Calculated properties

Calculations on a 4-atom Mo cluster on CH3-terminated Si(111), with one CH3 per top-layer Si atom (lowest-energy structure found, unreacted with the surface) with HSE06+D3(BJ)//r2SCAN+rVV10 (remark: the same calculation in r2SCAN+rVV10 missed its lab check; an atom lies within the surface; includes the cost of raising sunken adatoms to the surface; rests on an intact structure that is metastable against reacting with the surface) yield a binding energy per atom against isolated adatoms (positive if bound) of 0.01 eV.
With r2SCAN+rVV10, we obtain for initially bare RuAl(110), after adsorbing 1.0 O per nm² (1.00 nm² cell) (remark: from a provisional projection; r2SCAN+rVV10's magnetism here may be an artefact) a mean O-Ru ICOHP (added O bonded to 1 Al and 2 Ru) of -3.32 eV, a mean O-Ru bond order ICOBI (added O bonded to 1 Al and 2 Ru) of 0.48, a mean O-Al ICOHP (added O bonded to 1 Al and 2 Ru) of -6.35 eV and a mean O-Al bond order ICOBI (added O bonded to 1 Al and 2 Ru) of 0.60.
With ωB97X-D3(BJ), we obtain for gaseous CF2Br⁻ (singlet, anion of: bromodifluoromethyl radical) a Hirshfeld charge on the C atom of -0.09 e, a Hirshfeld charge on each F atom of -0.13 e and a Hirshfeld charge on the Br atom of -0.65 e.
Calculations on the reaction of adsorbed N,N'-dimethylacetamidinate with adsorbed N2H4 to give adsorbed N,N'-dimethylacetamidine and adsorbed NH2NH on Cu(111) (HMe-amd: N,N'-dimethylacetamidine, Me-amd: N,N'-dimethylacetamidinate) with RPBE//rev-vdW-DF2 yield an activation barrier from the separately adsorbed reactants of 0.83 eV.
With HSE06 (relaxed in HSE06), we obtain for interstitial hydrogen in amorphous indium zinc oxide (In:Zn = 1:2) (156-atom model no. 2, E_F = E_CBM, chemical potential from ½H2) (remark: a learned potential made the glass; not checked against measurements; corrected for the glass's own relaxation) a formation energy at the most stable site (charge +1) of -1.49 eV.
Calculations on an O atom (bonded to H and C; donating an H bond to O) of intact adsorbed acetylacetone (enol) on O(2×1)/Mo(110) with threefold-hollow adsorption at θ_O = 0.5 (θ = 0.89 nm⁻²) with RPBE ΔSCF on r2SCAN+rVV10 geometries (remark: not checked against measurements; at best metastable, as a reacted form is lower) yield a core-level O 1s binding-energy shift (relative to O bonded to H and C in gaseous Hacac, after adding the adsorbate-free surface's work function) of -0.94 eV.
With rev-vdW-DF2 on r2SCAN+rVV10 geometries, we obtain for one Ta atom on free-standing monolayer 1H-MoS2 with one S vacancy in the upper face (remark: not checked against measurements; from below, a trap on the path costs more to leave) a barrier to pass through the sheet from where it lands (from above) of 3.44 eV and a barrier to pass through the sheet from where it lands (from below) of 1.83 eV.
With r2SCAN+rVV10 on rescaled PBEsol geometries, we obtain for atomic chlorine adsorbed on the (0001) surface of ruthenium in P63/mmc, No. 194 (close-packed A step (square-faceted riser), non-reconstructed (01-19) vicinal with terraces of mean width 10.5 Å bounded alternately by A and B steps, Cl midway between steps at an hcp hollow site with 3 terrace Ru neighbors, line density 1 Cl per 8.1 Å of step) (remark: not checked against measurements) an energy relative to its best terrace site of 0.08 eV.
With r2SCAN + T-matrix and Boltzmann transport, we obtain for interstitial Li in C in Fd-3m (charge -1, no free-carrier scattering) (remark: this method missed its lab check on dopants that give free carriers) a threshold defect concentration (lowering the lattice thermal conductivity at 300 K by 10%) of 2.7e+18 cm⁻³ and a threshold defect concentration (lowering the lattice thermal conductivity at 300 K by 50%) of 4e+19 cm⁻³.
With r²SCAN, we obtain for an O atom (bonded to 2 In and 1 Zn; to 2 In and 2 Zn without the defect; 2.70 Å from the defect) at an O vacancy holding two H (charge +2; as one H on metal and a hydroxyl; the missing O was bonded to 1 In, 1 Ga and 2 Zn; nearest metals Zn at 1.7 Å, Ga at 2.0 Å, Zn at 2.1 Å, In at 3.0 Å and Ga at 3.4 Å) in amorphous In-Ga-Zn oxide (In:Ga:Zn = 3:1:2) (remark: such values missed their lab check; a learned potential made the glass; includes a lasting rearrangement of the glass) a quadrupole coupling C_Q of ¹⁷O of 4.01 MHz and a field-gradient asymmetry η of 0.66.
Calculations on the aqueous-phase reaction of HF2⁻ with Si(OH)3-SiH3 (Si cluster model) that breaks the Si-Si bond (2 additional explicit H₂O, etchant at 1 mol L⁻¹, associative reaction path) with ωB97M-V/C-PCM//B3LYP-D4 (remark: this method missed its lab check) yield a Gibbs energy barrier at 25 °C (largest rise from the reactants or any minimum reached first) of 43.8 kJ/mol and a log10 of the Eyring rate per bond in s⁻¹ (25 °C, 1 mol/L of etchant) of 5.1.
Calculations on an O atom (bonded to 2 In and 2 Zn at 1.90 to 2.18 Å) in a-InZnO (In:Zn = 1:3) (no defects, quench #3) with LAK on r2SCAN geometries (remark: such values missed their lab check; a learned potential made the glass; the sign means little, as η is near 1) yield a quadrupole coupling C_Q of ¹⁷O of -1.83 MHz.